First-principles data

When monoclinic ordered Sn$_{0.375}$Si$_{0.625}$ (space group Pm) is calculated with r2SCAN, the energy of formation is 0.14 eV/atom.
When tetragonal Co$_2$PtPdSi$_2$ (space group P-4m2) is calculated with WC (remark: doubtful: it includes the strain energy of another functional's geometry), the energy of formation is -0.45 eV/atom.
We ran LDA on monoclinic NbAsI (space group Cm) (remark: doubtful: it includes the strain energy of another functional's geometry) and found that its energy of formation is -0.36 eV/atom.
We ran r2SCAN+rVV10 on trigonal In$_2$GaN$_3$ (space group P3m1) and found that its energy of formation is -0.26 eV/atom.
When PdPtS2 (space group I4122) is calculated with LDA, the energy of formation is -0.52 eV/atom.
We ran MACE-MPA-0+D3(BJ) (machine-learned potential) on orthorhombic CdInGaO$_4$ (space group Imma) and found that its energy of formation is -1.75 eV/atom.
We ran LDA on monoclinic InGa$_5$P$_3$Sb$_3$ (space group Cm) (remark: doubtful: it includes the strain energy of another functional's geometry) and found that its energy of formation is -0.18 eV/atom.
When orthorhombic FeCoB$_2$ (space group Pmn2$_1$) is calculated with PBEsol, the energy of formation is -0.43 eV/atom.
When monoclinic NbSnS$_3$Se (space group Cm) is calculated with optB88-vdW (remark: doubtful: it includes the strain energy of another functional's geometry), the energy of formation is -0.80 eV/atom.
When triclinic Cs$_4$HfZrI$_7$Br$_5$ (space group P1) is calculated with PBE (remark: doubtful: it includes the strain energy of another functional's geometry), the energy of formation is -1.85 eV/atom.
When InGa3Al2As2Sb4 (space group C2) is calculated with r2SCAN, the energy of formation is 0.06 eV/atom.
When trigonal ZrMoS$_3$Te (space group P3m1) is calculated with PBE (remark: doubtful: it includes the strain energy of another functional's geometry), the energy of formation is -0.92 eV/atom.
We ran PBE on orthorhombic HfTiSn$_2$O$_8$ (space group Imm2) and found that its energy of formation is -2.36 eV/atom.
We ran LAK on orthorhombic PdPtGe$_2$ (space group Pmc2$_1$) (remark: doubtful: it includes the strain energy of another functional's geometry) and found that its energy of formation is -0.34 eV/atom.
We ran PET-MAD-S 1.6 (machine-learned potential) on hexagonal Ga$_3$PAs$_2$ (space group P6$_3$mc) and found that its energy of formation is -0.45 eV/atom.
We ran SCAN on monoclinic SnGeSi$_6$O$_{16}$ (space group C2) (remark: doubtful: it includes the strain energy of another functional's geometry) and found that its energy of formation is -2.70 eV/atom.